Computed values

compound; symmetry; system; theory; remark; result
B31 NiSi; -; arsenic dissolved at low concentration; r2SCAN; "it replaces Si; with a chemical potential of -0.31 eV for the replaced atom"; dissolution energy from the elemental solute 0.43 eV
monoclinic ordered Hf0.5Zr0.5O2; Pc; pair made of a tantalum-on-hafnium substitution and a vacancy on the oxygen sublattice, ordered alloy phase; r2SCAN; -; "E_bind for Ta_Hf^{+1} + V_O^{+2} ⇌ (Ta_Hf-V_O)^{+3} (positive means attraction) -0.05 eV; E_bind for Ta_Hf^{+1} + V_O^{0} ⇌ (Ta_Hf-V_O)^{+1} (positive means attraction) 0.46 eV; E_bind for Ta_Hf^{0} + V_O^{0} ⇌ (Ta_Hf-V_O)^{0} (positive means attraction) 0.66 eV; E_bind for Ta_Hf^{-1} + V_O^{0} ⇌ (Ta_Hf-V_O)^{-1} (positive means attraction) 0.82 eV; E_bind for Ta_Hf^{-1} + V_O^{-1} ⇌ (Ta_Hf-V_O)^{-2} (positive means attraction) 1.03 eV"